Calculated properties

Compound  Symmetry  Case  Method  Remark  Result
HCl adsorbed on Ru(0001)-(2×2)-O with 0.25 ML O in hcp hollows  -  coverage 0.99 per nm², reacted: split into Cl (on Ru) and H (on Ru), 1 Cl-H bond opened  vdW-DF2  not checked against measurements; other products may be lower  reactive chemisorption energy, gas-phase reference (negative = exothermic) -0.95 eV
Si40O40N18C10H14 model of amorphous SiOCN with 11 at.% hydrogen  -  one CO2 molecule, bottleneck of one supercell, Si10C3O7 ring, centered 1.48 Å from the nearest atom of the pristine host, shortest guest–host distance 2.06 Å for O···H  r2SCAN+rVV10  not checked against measurements; the glass is a bond-switching model; for the intact gas, which may also react with the glass  bottleneck energy of the easiest permeation path through the glass, relative to the permeant in vacuum 0.58 eV; diffusion activation energy ED (maximum along the most favourable pathway through the glass, measured from the most stable site) 1.12 eV; ZPE correction to the permeation barrier 0.04 eV
In-Zn-O in the amorphous phase (In:Zn at. ratio 1:2)  -  In atom (bonded to 5 O; 3.90 Å from the defect) at an O vacancy (charge 0; the missing O was bonded to 3 In and 1 Zn; nearest metals In at 1.2 Å, Zn at 2.1 Å, In at 2.3 Å, In at 3.1 Å and In at 3.2 Å)  HSE06 on r2SCAN geometries  such values missed their lab check, which had only other elements; a learned potential made the glass; the structure isn't a minimum in HSE06  ¹¹⁵In nuclear quadrupole coupling constant (C_Q) -159 MHz
β-Si3N4  P63/m  C on N's site, charge -1, Cs symmetry, local vibrational mode: the only one  r2SCAN  may lie within the host's longitudinal optical band  mode kinetic energy fraction on the defect C 0.74; fractional contribution to the mode kinetic energy from a Si neighbour 1.73 Å away from the C of the defect 0.09; fraction of the mode's kinetic energy on a Si atom 1.74 Å from the defect's C atom (larger fraction of 2 such atoms) 0.03; mode KE fraction on one Si at 1.74 Å from defect C (lower of 2 values) 0.03; polar angle θ of the displacement relative to c (defect C) 90 degrees
HfN (hafnium nitride)  Fm-3m, no. 225  O bound to the N vacancy, O coordinated by 6 Hf, vacancy formation energy included, O referenced to O2 gas and removed N to elemental N  r2SCAN  not checked against measurements  dissolution energy neglecting zero-point vibrations -0.92 eV; E_sol (with ZPE) -0.90 eV
amorphous SiO2 with 4.1 OH per nm²  -  reaction W(CO)6 → W(CO)5* + CO, 1.45 nm² cell  HSE06-D3(BJ)//r2SCAN+rVV10  not checked against measurements; one patch of a glass that a learned potential made; the slab has a lower form  adsorbed-product state energy with respect to the isolated reactants 0.16 eV; ΔE_rxn (separated reactants → separated products) 0.28 eV; gaseous product desorption energy 0.12 eV
β-Ga2O3  C2/m  interstitial Ga, net spin 0 μB at charge +3 and 1 μB at charge +2  HSE06  one charge is never the lowest (negative U); the host also self-traps holes; from an extrapolated curve; such barriers missed their lab check, and real ones can be far lower  activation barrier for capture of a hole at charge +2, Marcus model 0.76 eV
OH-terminated a-MoO3 (4.1 OH/nm²) as a model for molybdenum native oxide  -  reaction MoO2Br2 → MoO2Br* + Br*, A = 1.46 nm², P = 10 Pa  transition-state theory on rev-vdW-DF2//r2SCAN+rVV10  this method missed its lab check on sticking probabilities; from a constrained structure, not a true saddle; one patch of a glass that a learned potential made; with estimated vibrations  log k (base 10, k in s⁻¹) for the surface reaction from the adsorbed state at 250 °C 7.8
hydroxylated monoclinic ZrO2(-111) with 4.5×10¹⁴ cm⁻² bridging OH groups  -  reaction O-H* + SiCl4 → O-SiCl3* + HCl (first ligand exchange), 1.33 nm² slab cell  r2SCAN+rVV10  -  ZPE contribution to the adsorption energy of the precursor state before reaction 0.04 eV; ZPE correction to the reaction energy, separated reactants → separated products -0.12 eV
gas-phase dissociative ionization e⁻ + InH(NMe2) → InH + NMe2⁺ + 2 e⁻  -  -  B2GP-PLYP-D3(BJ)//ωB97X-D3(BJ)  not checked against measurements; a ground state's spin is unsure; the ion is taken intact, though it has a lower isomer  0 K thermochemical threshold energy 9.93 eV
Al(CH3CH(CH2)CH3)3 adsorbed on the Al-terminated Al3Ta(110) surface  -  -  rev-vdW-DF2  this method missed its lab check; some starts fell apart, so it may be short-lived  energy of adsorption (negative = exothermic) -1.21 eV; formation energy, ΔE_form, using solid Al, CH4 gas and H2 gas as references 6.60 eV
a-InGaZnO4 (cooling rate 270 K/ps)  -  H atom (of a hydroxyl; nearest O at 0.968 and 2.73 Å; its O has Ga at 1.93 Å (which has 4 O), Zn at 2.00 Å (4 O), Ga at 2.29 Å (5 O)) at interstitial H (charge +1; as a hydroxyl; nearest metals Ga at 2.5 Å, Zn at 2.5 Å, Ga at 2.7 Å, Ga at 3.4 Å and In at 3.4 Å)  r2SCAN  such values missed their lab check, which had only other elements; a learned potential made the glass  NQCC C_Q for ²H 0.296 MHz; ηQ 0.03
reaction in water in which HO2⁻ oxidizes the Ge–Si bond of Ge(OSiH3)3-SiH3 (a molecular model of SiGe underneath its native oxide)  -  extra explicit H2O: 3, etchant: 1 mol/L, path: alternative to lowest found, mechanism: multistep oxidation  PBE0-D3(BJ)/SMD//B3LYP-D4  this method missed its lab check; rough, as a constrained structure stands in for a saddle; the vibrations don't confirm a saddle; ωB97M-V's barriers for Ge and SiGe are far above those from measured etch rates  ΔG‡ at 25 °C (maximum rise in G from the reactants or any prior minimum) 62.9 kJ mol⁻¹
the aqueous cleavage of the Si-N bond of Si(OH)3-NH2 (a cluster model of silicon nitride) by water  -  6 further explicit waters, in pure water, associative path  ωB97M-V/SMD//B3LYP-D4  this method missed its lab check  electronic energy ΔE of the third reaction intermediate (adduct) measured from the separated reactants -87.3 kJ mol⁻¹; E_elec rel. to isolated reactants (TS4, Si-N breaking) -65.9 kJ mol⁻¹; electronic energy of the post-reaction complex with respect to the separated reactants -96.3 kJ mol⁻¹
gas-phase dissociative electron attachment e⁻ + CH2OMe → CH3OCH + H⁻  -  parent molecule: methoxymethyl radical  CCSD(T)//ωB97X-D3(BJ)  not checked against measurements  0 K thermochemical threshold energy 2.67 eV
MgO:Be (rock salt, 2 Be_Mg in 16 f.u.)  -  one quasi-random cell, (111) film clamped to the lattice of VN, space group P1, pseudocubic axes a ≤ b ≤ c, single domain at 0 K and fixed strain  LDA  the same calculation in r2SCAN+rVV10 missed its lab check; r2SCAN+rVV10 misses the rise in permittivity seen in real (Be,Mg)O films  average static dielectric constant 9.99; total (electronic + ionic) out-of-plane dielectric constant 9.60; static dielectric tensor component εaa 10.7; static relative permittivity along the b axis 9.55; εc(0) 9.78
CaF2  Fm-3m  cleavage on the (110) plane, fluorite-type structure, cut between atomic planes 1.92 Å apart, with Ca and F outermost on both sides  r2SCAN  -  normal traction Tn at rigid opening δ = 0.15 Å 7.46 GPa; normal traction Tn at rigid opening δ = 0.3 Å 11.0 GPa; normal traction Tn at rigid opening δ = 0.45 Å 12.2 GPa; normal traction Tn at rigid opening δ = 0.49 Å 12.3 GPa; normal traction Tn at rigid opening δ = 0.6 Å 12.0 GPa; normal traction Tn at rigid opening δ = 0.8 Å 10.8 GPa
the gas-phase dissociative ionization e⁻ + ZnHF → ZnH + F⁺ + 2 e⁻  -  -  r2SCAN-D4//ωB97X-D3(BJ)  not checked against measurements  0 K thermochemical threshold energy 22.96 eV
In-Zn-O in the amorphous phase (In:Zn at. ratio 2:1)  -  In atom (bonded to 5 O at 2.06 to 2.30 Å), defect-free quenched configuration #1  HSE06 on r2SCAN geometries  such values missed their lab check, which had only other elements; a learned potential made the glass  ¹¹⁵In nuclear quadrupole coupling constant (C_Q) 173 MHz
transition state in the aqueous cleavage of the Ga-O bond of Ga(OH)2(H2O)-OGa(OH)2(H2O) (a cluster model of Ga2O3) by acid hydrolysis with H3O⁺  -  3 further explicit waters, etchant at 1 mol/L, hydrolysis; at this point: Ga-O breaks  B3LYP-D4/C-PCM  -  d(Ga–O) for the bond to the leaving group 2.870 Å; imaginary frequency (absolute value) 64 1/cm
bare Cu(100)  -  inhibitor layer of (dimethylamino)trimethylsilane (bound by SiMe3(NMe2) → SiC5H14N* + ½ H2), 1.01 nm² cell  RPBE//r2SCAN+rVV10  r2SCAN+rVV10 missed its lab check on layers' densities and losses; the full layer is unfavourable at 200 °C and 100 Pa  incremental reaction energy per molecule from 1 to 2 molecules per nm² 1.94 eV
Cl on O's site in amorphous In-Ga-Zn oxide (In:Ga:Zn = 5:1:3)  -  at an O site originally bonded to In at 2.07 Å, Zn at 2.15 Å, In at 2.23 Å, In at 2.34 Å, Fermi level at the conduction band minimum, against ½Cl2 and ½O2  r2SCAN  a learned potential made the glass; not checked against measurements; one site in one model; may include the glass's own relaxation  formation energy at charge +1 0.11 eV
interstitial H in amorphous Ga-Zn oxide (Ga:Zn = 1:1)  -  162-atom sample no. 1  HSE06 + transition-state theory with r2SCAN prefactors  a learned potential made the glass; the activation energy is too high, to judge by measurements  Ea(D) of the defect (q = +1, 100–400 °C) 1.30 eV; log10 D0 (cm²/s), q = +1, 100–400 °C -0.5
aqueous conversion of [La(C5H7O2)(H2O)7]²⁺ (tricapped trigonal prismatic, singlet, ligand bound by 2 carbonyl O) to [La(C5H7O2)(H2O)6]²⁺ (square antiprismatic, singlet, ligand bound by 2 carbonyl O)  -  balanced by liquid water; ligand, in any protonation state: acetylacetonate  r2SCAN-D4/SMD//B3LYP-D4 with no outer waters  not checked against measurements  ΔG° at 25 °C 2.7 kJ mol⁻¹
Si2Cl6 adsorbed on a freestanding MoS2 monolayer with one S vacancy per 16 top-layer S sites  -  molecularly adsorbed at 0.72 per nm²  rev-vdW-DF2//r2SCAN+rVV10  not checked against measurements  adsorption energy, defined as E(adsorbate/surface) − E(surface) − E(free adsorbate) -0.52 eV
gaseous HfCl2⁺  -  doublet, cation of: hafnium dichloride  ωB97X-D3(BJ)  -  zero-point energy 0.062 eV
reactant complex of the gas-phase reaction Hf(CH3O)3Cp + B(OH)(OSiH3)2 → Hf(OB(OSiH3)2)(CH3O)3 + CpH  -  singlet; second reactant: a molecular model of boron's hydroxyl; surface modeled: silica  ωB97M-V//ωB97X-D3(BJ)  not checked against measurements  enthalpy relative to the separated reactants at 298 K -83.5 kJ mol⁻¹
bcc W Σ3 (111)[1-10] symmetric tilt GB with B at the boundary  -  interstitial segregant, 2.87 atoms/nm² of boundary  r2SCAN  -  nearest-neighbour B–W spacing (minimum) 2.20 Å; net atomic charge of the B solute from Bader analysis -1.08 e; normal expansion relative to the clean grain boundary 0.07 Å
bare RuAl(110)  -  surface Ru atom (bonded to 6 Al and 4 Ru, and to I of the adsorbate; 0.1 Å above the adsorbate-free surface's top heavy atom; one of 2 alike) beside intact adsorbed SiH2I2, coverage 1.00 per nm²  r2SCAN ΔSCF on r2SCAN+rVV10 geometries  its lab check passed, but had no case like this; its calibration, in a metal, may not carry over; at best metastable, as a reacted form is lower  Ru 3d5/2 core-level binding energy (CLBE, Fermi-level reference, aligned to one measured peak) 278.77 eV
gas-phase reaction NbOCl3 → NbOCl2 + Cl  -  -  rev-vdW-DF2//PBE0-D3(BJ)  not checked against measurements  ΔH_298K of reaction 455.3 kJ mol⁻¹
diamond cubic silicon  Fd-3m, no. 227  zinc at a substitutional site (ZnSi), charge -1, spin 1/2, about Cs symmetry, nucleus: Si with 3 Si at 2.34 to 2.35 Å and 1 Zn at 2.50 Å, with the most spin  DD-PBE0 on HSE06 geometries  the isotropic part lacks core polarization  isotropic HFCC of ²⁹Si -107 MHz; ²⁹Si anisotropic HFCC A_aniso (A∥ = A_iso + 2A_aniso) -33.7 MHz
dissociation of adsorbed SiClN(CH3)2 into adsorbed N(CH3)2 and adsorbed SiCl on the Ru/Si-terminated (110) surface of CsCl-type RuSi  -  -  optB88-vdW//rev-vdW-DF2  not checked against measurements  ΔrE for separately adsorbed species 0.96 eV